First-principles data

With GGA-PBEsol, we obtain for vacancy-compensated Ga-doped Pca2₁ Hf₀.₅Zr₀.₅O₂, Ga on 6.25% of cation sites and vacancies on 1.56% of O sites ((001) film at +1% biaxial strain, one quasi-random Hf15Zr15Ga2O63 cell, uniform polarization reversal with the polar and spacer layers swapping roles) (remark: the same calculation in r2SCAN+rVV10 missed its lab check; real films switch at far lower fields) an intrinsic coercive field from the path's steepest slope (forward) of 27.2 MV/cm and an intrinsic coercive field from the path's steepest slope (backward) of 18.9 MV/cm.
Calculations on wurtzite GaN alloyed with Er at 41.7% of the cation sites (stress-free, one quasi-random Ga28Er20N48 cell, uniform polarization reversal through the layered hexagonal structure) with r²SCAN (remark: the same calculation in r2SCAN+rVV10 missed its lab check; real films switch at far lower fields) yield an intrinsic coercive field from the path's steepest slope (forward) of 17.8 MV/cm and an intrinsic coercive field from the path's steepest slope (backward) of 19.9 MV/cm.
With GGA-PBEsol, we obtain for vacancy-compensated Nd-doped Pca2₁ HfO₂, Nd on 6.25% of cation sites and vacancies on 1.56% of O sites (stress-free, one quasi-random Hf30Nd2O63 cell, uniform polarization reversal with oxygen crossing the cation planes, through Pbcm) (remark: the same calculation in r2SCAN+rVV10 missed its lab check; real films switch at far lower fields) an intrinsic coercive field from the path's steepest slope (forward) of 18.1 MV/cm and an intrinsic coercive field from the path's steepest slope (backward) of 18.1 MV/cm.
With r2SCAN+rVV10, we obtain for La-doped wurtzite AlN with La on 8.33% of cation sites, filling adjacent (0001) planes one after another (stress-free, Al44La4N48 cell, uniform polarization reversal through the layered hexagonal structure) (remark: this method missed its lab check; real films switch at far lower fields) an intrinsic coercive field from the path's steepest slope (forward) of 33.8 MV/cm and an intrinsic coercive field from the path's steepest slope (backward) of 33.8 MV/cm.
Calculations on ZrO₂ doped with 12.5% V (cation-site basis) in the polar orthorhombic Pca2_1 phase, with 3.12% cation vacancies (cation-site basis) as charge compensation (stress-free, one quasi-random Zr27V4O64 cell, uniform polarization reversal with the polar and spacer layers swapping roles) with r²SCAN (remark: the same calculation in r2SCAN+rVV10 missed its lab check; real films switch at far lower fields) yield an intrinsic coercive field from the path's steepest slope (forward) of 8.7 MV/cm and an intrinsic coercive field from the path's steepest slope (backward) of 4.9 MV/cm.
With r²SCAN, we obtain for wurtzite Al0.67Sc0.33N with Ga on 8.33% of the cation sites ((0001) film at +1% biaxial strain, one quasi-random Al28Sc16Ga4N48 cell, uniform polarization reversal through the layered hexagonal structure) (remark: the same calculation in r2SCAN+rVV10 missed its lab check; real films switch at far lower fields) an intrinsic coercive field from the path's steepest slope (forward) of 19.6 MV/cm and an intrinsic coercive field from the path's steepest slope (backward) of 19.6 MV/cm.
Calculations on polar o-HfO₂ co-doped on the cation sublattice with Y (6.25%) and Nb (6.25%) (stress-free, one quasi-random Hf28Y2Nb2O64 cell, uniform polarization reversal with the polar and spacer layers swapping roles) with GGA-PBEsol (remark: the same calculation in r2SCAN+rVV10 missed its lab check; another path to the same state is lower; real films switch at far lower fields) yield an intrinsic coercive field from the path's steepest slope (forward) of 14.3 MV/cm and an intrinsic coercive field from the path's steepest slope (backward) of 14.4 MV/cm.
Calculations on vacancy-compensated Mg-doped Pca2₁ Hf₀.₅Zr₀.₅O₂, Mg on 3.12% of cation sites and vacancies on 1.56% of O sites ((001) film at +2% biaxial strain, one quasi-random Zr16Hf15MgO63 cell, uniform polarization reversal with oxygen crossing the cation planes, through Pbcm) with r²SCAN (remark: the same calculation in r2SCAN+rVV10 missed its lab check; real films switch at far lower fields) yield an intrinsic coercive field from the path's steepest slope (forward) of 16.3 MV/cm and an intrinsic coercive field from the path's steepest slope (backward) of 16.3 MV/cm.
Calculations on vacancy-compensated Ba-doped Pca2₁ ZrO₂, Ba on 3.12% of cation sites and vacancies on 1.56% of O sites ((001) film at +1% biaxial strain, one quasi-random Zr31BaO63 cell, uniform polarization reversal through the tetragonal structure) with r2SCAN+rVV10 (remark: this method missed its lab check; the tetragonal structure is no minimum here, so the path may pass by others; real films switch at far lower fields) yield an intrinsic coercive field from the path's steepest slope (forward) of 9.0 MV/cm and an intrinsic coercive field from the path's steepest slope (backward) of 2.4 MV/cm.
With GGA-PBEsol, we obtain for Hf₀.₅Zr₀.₅O₂ doped with 12.5% W (cation-site basis) in the polar orthorhombic Pca2_1 phase, with 6.25% cation vacancies (cation-site basis) as charge compensation (stress-free, one quasi-random Zr14Hf12W4O64 cell, uniform polarization reversal with the polar and spacer layers swapping roles) (remark: the same calculation in r2SCAN+rVV10 missed its lab check; the polar phase is strongly distorted; real films switch at far lower fields) an intrinsic coercive field from the path's steepest slope (forward) of 10.9 MV/cm and an intrinsic coercive field from the path's steepest slope (backward) of 4.2 MV/cm.
With r2SCAN+rVV10, we obtain for Pca21-phase ZrO₂ with calcium on 3.12% of its cation sites, 1.56% of its O sites vacant to compensate and a further 1.56% vacant without compensation (stress-free, one quasi-random Zr31CaO62 cell, uniform polarization reversal with the polar and spacer layers swapping roles) (remark: this method missed its lab check; real films switch at far lower fields) an intrinsic coercive field from the path's steepest slope (forward) of 7.8 MV/cm and an intrinsic coercive field from the path's steepest slope (backward) of 4.7 MV/cm.
With r2SCAN+rVV10, we obtain for polar orthorhombic (Pca21) Hf0.5Zr0.5O2 with Y on 3.12% of the cation sites and Ta on 3.12% of the cation sites (stress-free, one quasi-random Hf15Zr15YTaO64 cell, uniform polarization reversal through the tetragonal structure) (remark: this method missed its lab check; real films switch at far lower fields) an intrinsic coercive field from the path's steepest slope (forward) of 13.9 MV/cm and an intrinsic coercive field from the path's steepest slope (backward) of 13.9 MV/cm.
With r2SCAN+rVV10, we obtain for polar orthorhombic HfO₂ containing Si on 6.25% of the cation sites in a planar arrangement, adjacent cation planes normal to the b axis being filled in turn (stress-free, Hf30Si2O64 cell, uniform polarization reversal with oxygen crossing the cation planes, through Pbcm) (remark: this method missed its lab check; real films switch at far lower fields) an intrinsic coercive field from the path's steepest slope (forward) of 31.3 MV/cm and an intrinsic coercive field from the path's steepest slope (backward) of 19.3 MV/cm.
With GGA-PBEsol, we obtain for polar orthorhombic (Pca21) Hf0.5Zr0.5O2 with uncompensated vacancies on 3.12% of the O sites (stress-free, one quasi-random Hf16Zr16O62 cell, uniform polarization reversal through the tetragonal structure) (remark: the same calculation in r2SCAN+rVV10 missed its lab check; real films switch at far lower fields) an intrinsic coercive field from the path's steepest slope (forward) of 14.8 MV/cm and an intrinsic coercive field from the path's steepest slope (backward) of 14.7 MV/cm.
Calculations on titanium-doped HfO₂ in the polar Pca2_1 phase, Ti on 6.25% of cation sites ((001) film at -1% biaxial strain, one quasi-random Hf30Ti2O64 cell, uniform polarization reversal through the tetragonal structure) with DFT-LDA (remark: the same calculation in r2SCAN+rVV10 missed its lab check; real films switch at far lower fields) yield an intrinsic coercive field from the path's steepest slope (forward) of 19.0 MV/cm and an intrinsic coercive field from the path's steepest slope (backward) of 19.4 MV/cm.
With DFT-LDA, we obtain for polar orthorhombic (Pca21) HfO2 with La on 12.5% of the cation sites and Mo on 6.25% of the cation sites (stress-free, one quasi-random Hf26La4Mo2O64 cell, uniform polarization reversal with oxygen crossing the cation planes, through Pbcm) (remark: the same calculation in r2SCAN+rVV10 missed its lab check; real films switch at far lower fields) an intrinsic coercive field from the path's steepest slope (forward) of 18.1 MV/cm and an intrinsic coercive field from the path's steepest slope (backward) of 21.0 MV/cm.